DFT results

Task: estimate the rev-vdW-DF2 result for an ordered monolayer of the amine C18H39N (R-NH2 → RNH2*, R = octadecyl) on bare Ag(111) substrate (molecular coverage 5.56 nm⁻², 2 per periodic cell) (remark: not every molecule is bonded to the surface).
Answer: number of gauche defects in the tails 0 per cell, mean number of adsorbate–substrate bonds 0.5 per molecule and adsorbate–surface N–Ag bond length 2.46 Å

Q: What does optB88-vdW//rev-vdW-DF2 give for the reaction Al(CH3CH(CH2)CH3)2* + Ni(tmeda)Cl2* → Al(CH3CH(CH2)CH3)2Cl* + Ni(tmeda)Cl* on Al-terminated NiAl(100) (tmeda: tetramethylethylenediamine) (remark: the same calculation in rev-vdW-DF2 missed its lab check; the saddle has no imaginary mode on a rigid slab; the barrier may be far too high, as the path may not begin at the reactant's lowest pose)?
A: The activation energy relative to the separately adsorbed reactants is 0.94 eV.

Task: estimate the r²SCAN on r²SCAN+rVV10 geometries result for intact adsorbed GaCl3 on adsorbate-free CoSi2(111) cut to expose an intact Si-Co-Si sandwich layer (adsorbed at a surface density of 0.91 × 10¹⁴ per cm²) (remark: partly dissociated, with a bond stretched by over 18%; at best metastable, as a reacted form is lower).
Answer: work function Φ of the adsorbate/substrate system 5.47 eV

Task: estimate the DD-PBE0 on HSE06 geometries result for a complex of an interstitial hydrogen atom and an interstitial hydrogen atom (H_i–H_i) in zircon-type ZrSiO4 (charge +1, spin 1/2, about C1 symmetry, nucleus: Zr with 8 O at 2.16 to 2.49 Å, with the most spin) (remark: this charge is never the stable one).
Answer: integrated spin magnetization in the atom's Voronoi volume 0.725 electrons

Task: estimate the r²SCAN+rVV10//rev-vdW-DF2 result for atomic I coadsorbed with a pre-existing Br adlayer (7.4 atoms nm⁻²) on Si-terminated Mo3Si(110) (1.35 nm² surface supercell) (remark: the same calculation in rev-vdW-DF2 missed its lab check on clean surfaces; the layer rearranges into a higher form than its reference, and a lower one may exist).
Answer: adsorption energy, with more negative values meaning stronger binding -1.48 eV and change in E_ads with respect to the pristine surface (positive = less strongly bound) 1.08 eV

Q: What does r²SCAN+rVV10 give for the etch step H(g) → H (on the site's neighbour Si), with the surface's Si-Si parted (the first reaction of H• near the Si-Si back bond of (*Si)2(*SiH)SiH; biaxially strained by +2%) on (2×1)-reconstructed Si(100) surface with each dimer atom capped by a single H (1.23 nm² supercell)?
A: The newly formed Si–H bond distance in the product state is 1.51 Å.

Q: What does ωB97X-D3(BJ) give for gaseous In(CH3O)2Cl?
A: The permanent dipole moment is 0.31 D.

Task: estimate the HSE06 on r²SCAN geometries result for a Zn atom (bonded to 3 O; to 4 O without the defect; 1.71 Å from the defect) at an O vacancy with one H 4.2 Å away (charge -1; as H on metal; the missing O was bonded to 1 In and 2 Ga; the metals nearest to the vacant site are Zn at 1.7 Å, In at 1.8 Å, In at 2.3 Å, In at 2.4 Å and Ga at 3.5 Å) in a-In–Ga–Zn–O with cation ratio In:Ga:Zn = 4:1:1 (remark: such values missed their lab check; a learned potential made the glass; metals trap two of the electrons, and in HSE06 such forms are almost never as stable as charge +1).
Answer: C_Q (e²qQ/h) of ⁶⁷Zn -15.0 MHz

Q: What does r²SCAN molecular dynamics give for a lattice Ga atom given an initial recoil energy in InGaAs2 (CuAu-ordered zinc blende, PKA bonded to 4 As, 144-atom supercell, 0 K, recoil ≈3° off [100], 51° from the nearest bond direction, impact parameter 1.9 Å to the As atom 4.5 Å ahead, single trajectory at E_PKA = 17.2 eV)?
A: The ΔE_pot at 650.26 fs (relative to the pristine crystal) is 8.59 eV.

Task: estimate the r²SCAN+rVV10//rev-vdW-DF2 result for the reaction Hf(NH2)F3* → HfF3* + NH2* on Hf/N-terminated HfN(100) (remark: this method puts whole depositions too far uphill).
Answer: reaction energy with each species adsorbed separately 0.84 eV

Task: estimate the ωB97X-D3(BJ) result for the product complex of the gas-phase ligand exchange Hf(N(CH3)2)4 + AlCl3 → Hf(N(CH3)2)3Cl + Al(N(CH3)2)Cl2 (multiplicity = 1).
Answer: S − S(separated reactants) at 298 K and 1 bar -223.5 J/(mol K), length of the extra nitrogen-aluminum bond connecting the two reaction partners 1.90 Å, Mayer bond order for the additional inter-reactant N-Al bond 0.70 and q_Hirshfeld (first reactant fragment) 0.32 e

Task: estimate the LDA result for the perovskite polymorph of KNbO3 (R3m film in (110) orientation, strained 0% along both in-plane directions) (remark: not checked against measurements; one mode may be slightly unstable).
Answer: strain energy relative to the unstrained cell -0.8 meV per formula unit and avg. in-plane stress (tensile +, compressive −) 0.1 GPa

Task: estimate the rev-vdW-DF2 result for SiH2CH3* on Si-terminated PtSi(011) (b < a < c) at a preadsorbed F coverage of 5.1 nm⁻² (1.58 nm² surface supercell).
Answer: adsorbate net charge from Bader charge analysis 0.44 e, adsorption-induced work function change -0.25 eV and highest harmonic vibrational frequency of the adsorbate 3068 cm⁻¹

Task: estimate the rev-vdW-DF2 result for the band of the Si-O stretch of OH bonded to Hf and Si (one mode per cell) at the reacting site before the step O-HfCl3* + H2Se → O-HfCl2(SeH)* + HCl (earlier: HfCl4 binds at O-H and loses Cl as HCl) on alpha-cristobalite SiO2 (101) surface carrying 4.9 × 10¹⁴ single silanols/cm² (1.6 nm² supercell).
Answer: mean bond distance of the stretching bonds 1.688 Å

Task: estimate the DD-r²SCAN result for Sb on Ge's site next to a vacancy of O in rutile GeO2 [P42/mnm] (in its lowest form at each charge) (remark: the pair may not be bound; not checked against measurements).
Answer: relaxation volume for q = +3, EF at the VBM 10.2 Å^3, V_rel (q = +3, EF = CBM) 35.2 Å^3, change in formation energy per unit tensile biaxial strain in the (001) plane for charge state +3 with the Fermi level at the valence band maximum -162 meV/% and strain derivative of the defect formation energy under uniaxial tension along [100], charge state +3, Fermi level at the VBM -42 meV/%

Task: estimate the PBEsol ΔSCF on r²SCAN+rVV10 geometries result for a Hf atom (bonded to 4 Cl, and to 2 O of the surface) of intact adsorbed HfCl4 on hydroxylated α-Al2O3(0001), with 5.1 terminal OH and 5.1 bridging OH per nm² (coverage 0.73 per nm²) (remark: its lab check passed, but had no case like this; its calibration, in a metal, may not carry over; a bond of the surface opens; less sure for a transition metal in a compound).
Answer: Hf 4f7/2 BE (vs. E_vac of the adsorbate-free surface, one-point calibration to experiment) 23.11 eV